Task: estimate the GFN1-xTB (tight binding) result for C (Fd-3m) (-0.5% uniaxial strain along [110]).
Answer: E(ε) − E(0) 0.525 meV atom⁻¹ and uniaxial normal stress (compression negative) -6.057 GPa